Calculated properties

[DFT-HSE06] AlCuNi [Cmcm] (remark: without LO-TO splitting): ω_max(Γ) = 334 cm⁻¹
[rVV10] HfRb2I6 [R-3] (remark: without LO-TO splitting): ω_max(Γ) = 146 cm⁻¹
[DFT-HSE06] ordered BaTe0.6S0.2Se0.2 [Cm] (remark: without LO-TO splitting): ω_max(Γ) = 166 cm⁻¹
[PET-OMat-S+D3(BJ) (machine-learned potential)] HgYNS [R-3m] (remark: without LO-TO splitting): ω_max(Γ) = 329 cm⁻¹